Simulation summary

Task: estimate the HSE06+D3(BJ) result for In4TeSe2S [Cm] (-3% biaxial strain in the (100) plane).
Answer: lowest optical phonon frequency at Γ (imaginary shown as negative) 40.63 cm^-1